formula & symmetry & case & theory & remark & result \\
\hline
CH2OH on the (0001) surface of ruthenium precovered with 9.8 CO species per nm² & - & simulation cell of 1.02 nm² in the surface plane & r2SCAN+rVV10//rev-vdW-DF2 & the same calculation in rev-vdW-DF2 missed its lab check on clean surfaces & ΔE_f (vs. CH4(g), H2O(g), H2(g)) 0.74 eV; shift in adsorption energy vs. the clean surface (positive if weaker) 0.00 eV \\
(101) surface of α-cristobalite SiO2 with 4.9 Q³ silanols per nm² & - & reaction O-W(NtBu)2(NMe2)* + H2S → O-W(NtBu)2(SH)* + HNMe2 (co-reactant's ligand exchange; following O-H* + W(NtBu)2(NMe2)2 → O-W(NtBu)2(NMe2)* + HNMe2; the grafted W is bonded to one O of the surface), periodic cell with a 1.63 nm² cross section & r2SCAN+rVV10 & charges from the smooth valence density & Bader charge on the reacting W atom in the transition state 2.50 e; Bader charge on the reacting N atom in the transition state -1.25 e; Bader charge on the reacting S atom in the transition state -0.25 e; Bader charge on the reacting H atom in the transition state 0.27 e \\
diamond-cubic Ge & Fd-3m & Cd on Ge's site, at the measured lattice, charge -1, spin 1/2, about Cs symmetry, nucleus: Ge with 4 Ge at 2.43 to 2.46 Å, 6.28 Å from the atom with the most spin & HSE & probably depends on the cell's size; sensitive to the k-mesh; the isotropic part lacks core polarization & smallest-magnitude principal value of the ⁷³Ge hyperfine tensor -0.78 MHz; ⁷³Ge principal hyperfine coupling constant of intermediate magnitude -0.82 MHz; principal ⁷³Ge HFCC of greatest magnitude -3.83 MHz \\
SiO2/Si0.75Ge0.25(001) interface with the Si0.75Ge0.25 strained to Si & - & Si dangling bond (backed by two Si and one Ge, a model of the Pb1 centre) with added S near the interface, located in Si0.75Ge0.25, interface 1 at a distance of 1.0 Å & HSE & one site in one model; the site was built around H, so may be tight; a lower structure may be missing; the passivant also bonds to other atoms; its rebonding leaves an atom further out short of a bond; its depth differs with its charge; not checked against measurements & passivation reaction energy (negative if exothermic) exchanging atoms with orthorhombic S8 (Fermi level at mid-gap of Si0.75Ge0.25) -1.23 eV; passivation reaction energy (negative if exothermic) from H2S, releasing H2 (Fermi level at mid-gap of Si0.75Ge0.25) -0.81 eV \\
the gas-phase protolysis Mo(NH2)Cl4 + NH3 → Mo(NH2)2Cl3 + HCl & - & - & ωB97X-D3(BJ) & - & newly formed Mo–N bond distance in product 1 1.91 Å; first-product Mayer bond order for the newly created Mo–N bond 1.25; Hirshfeld charge of Mo in the first product 0.72 e; length of the newly formed H–Cl bond in the second product 1.28 Å; Mayer bond order between the newly bonded H and Cl atoms in the second product 0.99 \\
zircon-type ZrSiO4 & - & Vac_{Zr}, net magnetization 0 μB (q = -2), 1 μB (q = -3) & r²SCAN & a lower electronic state was found; one charge is never the lowest (negative U); the carrier changes its orbital on the way; one vibration describes it poorly; from an extrapolated curve; such barriers missed their lab check, and real ones can be far lower & classical barrier to hole trapping by the defect in charge state -3, from configuration-coordinate curves 0.02 eV \\
Ga-Zn-O in the amorphous phase (Ga:Zn at. ratio 1:1) & - & Ga atom (bonded to 4 O at 1.84 to 1.92 Å), melt-quench model no. 4, without defects & r2SCAN with semicore states & such values missed their lab check; a learned potential made the glass & ⁷¹Ga quadrupolar coupling constant C_Q 16.7 MHz \\
Si(100)-(2×1), with one H on each dimer atom, then modified (H replaced by I: 6.8 per nm²) & - & recoil ejection of I from the surface, kick along the outward normal to the I atom, which has 1 I-Si bond to the surface and is outermost, 1.18 nm² cell at 0 K & r2SCAN molecular dynamics & this method missed its lab check on differences between elements' cohesive energies; from the kinematics of one elastic head-on hit from behind, so not a sputtering threshold & minimum He projectile energy E_min for the threshold recoil 30.1 eV; minimum Ne projectile energy E_min for the threshold recoil 7.53 eV; minimum Ar projectile energy E_min for the threshold recoil 4.90 eV; minimum Kr projectile energy E_min for the threshold recoil 3.72 eV; minimum Xe projectile energy E_min for the threshold recoil 3.57 eV; electron beam energy at the knock-on threshold 176 keV \\
gas-phase dissociation Sc(SiMe3)Cl2 → Sc(SiMe3)Cl + Cl & - & - & CCSD(T)//ωB97X-D3(BJ) & not checked against measurements & bond strength (BDE, 0 K) 5.36 eV \\
SiMe2(NMe2)2 adsorbed on bare Pd(111) & - & 0.95 intact molecules per nm² & r2SCAN+rVV10 & - & deformation energy of the surface 0.09 eV; distortion energy of the adsorbate, E_dist,ads 0.64 eV; adsorbate-surface interaction energy E_int at the adsorbed geometry -2.68 eV; dispersion component of the adsorption energy from the nonlocal correlation functional -0.97 eV \\
3C-carborundum & - & Mg_{Si}, 3C polytype, charge 0, spin 1, about C3v symmetry, nucleus: Si with 4 C at 1.89 Å, 3.43 Å from the atom with the most spin, mean of 3 alike & HSE & the isotropic part lacks core polarization & ²⁹Si isotropic hyperfine coupling constant 1.91 MHz; ²⁹Si anisotropic hyperfine parameter b (with A∥ = a + 2b) -0.14 MHz \\
reaction HCOOH* → HCO* + OH* on Rh(211) precovered with 1.7 (MeCp) per nm² & - & simulation cell of 1.78 nm² in the surface plane & optB88-vdW//rev-vdW-DF2 & the same calculation in rev-vdW-DF2 missed its lab check on clean surfaces' barriers; the layer has a lower arrangement that the search missed; the clean surface's cell may differ in width & E_TS(covered) − E_TS(clean), both relative to the gas phase -0.17 eV \\
beta-gallium sesquioxide & - & Si_{Ga}–Zn_{Ga} center, charge 0, at a 4-fold site of Ga, C1 symmetry, local vibrational mode: the 4th highest of 4, mostly of atoms other than the defect's Si & r²SCAN & may lie within the host's longitudinal optical band & mode kinetic energy fraction on O at 1.67 Å from the defect's Si 0.43; mode kinetic energy fraction on O at 1.65 Å from the defect's Si 0.20; mode kinetic energy fraction on O at 1.66 Å from the defect's Si 0.09; mode kinetic energy fraction on the defect Si 0.07; mode kinetic energy fraction on O at 1.62 Å from the defect's Si 0.07 \\
In-Ga-Zn oxide (amorphous, 3:1:1 metal atomic ratio) & - & In atom (bonded to 6 O at 2.04 to 2.33 Å), melt-quench model no. 5, without defects & LAK on r2SCAN geometries & such values missed their lab check, which had only other elements; a learned potential made the glass & C_Q(¹¹⁵In) 187 MHz \\
O substituted for the threefold N of a dangling bond backed by two Si and one Ga, near the interface of Si3N4 with the polar faces of Al0.25Ga0.75N & - & a-Si3N4, 1.4 Å from interface 1 on metal-polar Al0.25Ga0.75N(0001) & HSE & one site in one model & net magnetic moment (spin only) in charge state -1 1 Bohr magnetons; nearest-neighbour distance of the O atom (O–Si), q = -1 1.638 Å; intrinsic atomic orbital (IAO) partial charge of O in charge state -1 -0.85 e; Hirshfeld spin on the main spin-bearing atom, Ga, q = -1 0.38 Bohr magnetons \\
Al on Zn's site near the interface of amorphous Al2O3 on ZnO(11-20) & - & located in ZnO, interface 1 at a distance of 2.3 Å & r²SCAN & one site in one model; shallow levels aren't counted & defect charge q stable over the whole ZnO bandgap 1 e \\
CH2C(CH2)NCCH2 adsorbed on Co/Si-terminated CoSi2(110) & - & - & rev-vdW-DF2 & - & smallest bond length between C of the adsorbate and Co of the surface 2.13 Å; smallest bond length between C of the adsorbate and Si of the surface 1.89 Å; smallest bond length between N of the adsorbate and Si of the surface 1.86 Å; largest C-C bond length inside the adsorbate 1.50 Å; r_max(C–N), adsorbate-internal bonds 1.43 Å \\
In-Ga-Zn oxide (amorphous, 4:1:1 metal atomic ratio) & - & O atom (bonded to 2 In and 1 Zn; 2.99 Å from the defect) at an O vacancy (charge +2; the missing O was bonded to 2 In and 1 Ga; nearest metals In at 2.0 Å, Ga at 2.1 Å, In at 2.7 Å, Zn at 3.1 Å and Ga at 3.1 Å) & r²SCAN & such values missed their lab check; a learned potential made the glass & ¹⁷O QCC (C_Q) 4.00 MHz; asymmetry η_Q of the quadrupole coupling tensor 0.24 \\
single Co adatom on bare rutile TiO2(110) & - & - & transition-state theory on r2SCAN+rVV10 & this method missed its lab check on barriers; the adatom is metastable, as it's lower once it enters or rearranges the surface; may depend on the cell and k-mesh; depends on the slab's thickness & k_hop per path along the easiest direction (T = 25 °C) 350 s⁻¹; k_hop per path along the easiest direction (T = 100 °C) 37000 s⁻¹; k_hop per path along the easiest direction (T = 250 °C) 7.5e+06 s⁻¹; k_hop per path along the easiest direction (T = 400 °C) 1.4e+08 s⁻¹ \\
amorphous InGaZnO4 of low density (4.75 g/cm³) & - & O atom (bonded to 2 In and 2 Zn; to 2 In and 1 Zn without the defect; 3.04 Å from the defect) at two interstitial H from a split H2 (charge 0; as one H on metal and a hydroxyl; the metals nearest to either H are Zn at 1.6 Å, Ga at 2.5 Å, Zn at 2.5 Å, Ga at 3.2 Å and In at 3.7 Å) & r²SCAN & not checked against measurements; a learned potential made the glass; with the core hole its sign may differ & initial-state oxygen 1s core-electron binding energy minus its mean value in the film without defects -0.11 eV; initial-state ΔBE(O 1s) vs. the same atom without the defect 0.07 eV \\
hydroxylated monoclinic HfO2(-111), with 2.3 terminal OH and 2.3 bridging OH per nm² & - & reaction O-H* + Mn(iPr-amd)2 → O-Mn(iPr-amd)* + HiPr-amd (first ligand exchange; iPr-amd = N,N'-diisopropylacetamidinato), 1.31 nm² cell & transition-state theory on r2SCAN+rVV10 & this method missed its lab check on barriers; a barrierless path may exist; crowded by its periodic images; the products lie above the transition state & log10 of the surface reaction rate constant in s⁻¹, starting from the adsorbed state, at 100 °C 8.6; log10 of the surface reaction rate constant in s⁻¹, starting from the adsorbed state, at 200 °C 9.5; log10 of the surface reaction rate constant in s⁻¹, starting from the adsorbed state, at 300 °C 10.1; log10 of the surface reaction rate constant in s⁻¹, starting from the adsorbed state, at 400 °C 10.5 \\
adsorbate-free Ta(110) & - & reaction SiH3(NiPr2) → SiH3* + NiPr2* (dissociative adsorption), 1.23 nm² slab cell & rev-vdW-DF2//r2SCAN+rVV10 & not checked against measurements & energy of adsorption before reaction, with negative values for bound states -2.44 eV; reaction energy relative to the separated reactants, product at the best site found -2.90 eV \\
bare InAs(110) & - & C atom (in CH3; bonded to 3 H, and to In of the surface) of the adsorbed product of the step AlMe3 → AlMe2* + Me*, coverage 0.64 per nm² & HSE06 ΔSCF on r2SCAN+rVV10 geometries & not checked against measurements; the product may have lower forms & C 1s core-level shift (CLS) referenced to C coordinated by 3 H and Al in the free AlMe3 molecule -1.79 eV \\
In-Ga-Zn oxide (amorphous, 3:1:2 metal atomic ratio) & - & O atom (bonded to 3 In and 1 Ga; to 2 In and 1 Ga without the defect; 2.28 Å from the defect) at interstitial H (charge -1; as H on metal; nearest metals Ga at 1.7 Å, In at 1.9 Å, In at 2.3 Å, Zn at 3.2 Å and Ga at 3.5 Å) & HSE06 on r2SCAN geometries & such values missed their lab check; a learned potential made the glass; usually not the lowest form at this charge & ¹⁷O QCC (C_Q) 2.79 MHz \\
N2 on the (111) surface of iridium precovered with 2.9 CH2CHCH2 species per nm² & - & simulation cell of 1.03 nm² in the surface plane & rev-vdW-DF2 & - & smallest bond length between N of the adsorbate and Ir of the surface 1.90 Å; r(N–N) within the adsorbate 1.13 Å \\
hydroxylated alpha-phase Al2O3 (0001) with 15.3 × 10¹⁴ bridging OH groups per cm² & - & Al atom (in C4H10AlO; bonded to O and C, and to 2 O of the surface) of the adsorbed product of the step O-AlEt2* + H2O2 → O-AlEt(OEt)* + H2O (earlier: AlEt3 monomer binds at O-H and loses Et as C2H6), surface coverage 0.73 nm⁻² & PBEsol ΔSCF on r2SCAN+rVV10 geometries & its lab check passed, but had no case like this; the product may have lower forms & ΔBE(Al 2p3/2) vs. the substrate peak -0.01 eV \\
3C-gallium monophosphide & - & P_{Ga}, net magnetization 0 μB (q = 0), 1 μB (q = -1) & r²SCAN & this method missed its lab check & trap level E_t − E_v (-1/0) 1.60 eV; trap depth E_c − E_t (-1/0) 0.25 eV \\
chlorine transfer to the surface (SiH2Cl2* → SiH2Cl* + Cl*) on Si-terminated Mo3Si(110) with an initial Si adatom density of 8.9 nm⁻² & - & simulation cell of 1.35 nm² in the surface plane & r2SCAN+rVV10//rev-vdW-DF2 & the same calculation in rev-vdW-DF2 missed its lab check on clean surfaces' barriers; it binds differently on the clean surface & E_TS(covered) − E_TS(clean), both relative to the gas phase 1.59 eV \\
In-Ga-Zn oxide (amorphous, 4:2:3 metal atomic ratio) & - & O atom (bonded to 2 In and 2 Zn; 2.53 Å from the defect) at an O vacancy holding one H (charge -1; as H on metal; the missing O was bonded to 3 In and 1 Zn; nearest metals In at 2.0 Å, In at 2.0 Å, Zn at 2.3 Å, In at 2.7 Å and Zn at 3.2 Å) & r²SCAN & not checked against measurements; a learned potential made the glass; it may ionize in a larger cell; metals trap two of the electrons, and in HSE06 such forms are almost never as stable as charge +1; without the cell's charged background, about 0.2 eV higher per unit of positive charge; with the core hole its sign may differ & initial-state oxygen 1s core-electron binding energy minus its mean value in the film without defects -0.22 eV; initial-state ΔBE(O 1s) vs. the same atom without the defect 0.04 eV \\
In-Zn-O in the amorphous phase (In:Zn at. ratio 5:1) & - & In atom (bonded to 6 O; 2.58 Å from the defect) at interstitial H (charge -1; as a hydroxyl; nearest metals Zn at 2.4 Å, In at 2.6 Å, In at 2.9 Å, In at 3.0 Å and In at 3.0 Å) & r²SCAN & such values missed their lab check, which had only other elements; a learned potential made the glass; the structure isn't a minimum in HSE06; it may ionize in a larger cell; metals trap two of the electrons, and in HSE06 such forms are almost never as stable as charge +1; includes a lasting rearrangement of the glass & C_Q(¹¹⁵In) 193 MHz; asymmetry η_Q of the quadrupole coupling tensor 0.78 \\
aqueous oxidation of the Si-Si bond of Si(OH)-Si at a corner of a ten-atom cage cut from silicon and capped with H, as on a (111) face (a cluster model of silicon) by peracetic acid with HF & - & stepwise oxidation by 1 molar preassociated etchant with 3 added explicit waters & ωB97M-V/C-PCM//B3LYP-D4 & this method missed its lab check & activation free energy at 25 °C (largest rise from the reactants or any earlier minimum) 93.1 kJ mol⁻¹; lg(k/s⁻¹) per bond from Eyring theory at 25 °C and c(preassociated etchant) = 1 mol/L -3.5 \\
Ge-Ge bond cleavage in Ge(GeH3)(OH)2-GeH3 (a cluster model of germanium) by HF2⁻ in aqueous solution & - & microsolvated by 4 extra waters, 1 mol/L etchant, direct reaction without forming an adduct, not the most favorable path found & ωB97M-V/SMD//B3LYP-D4 & this method missed its lab check; ωB97M-V's barriers for Ge and SiGe are far above those from measured etch rates & activation free energy at 25 °C (largest rise from the reactants or any earlier minimum) 118.1 kJ mol⁻¹ \\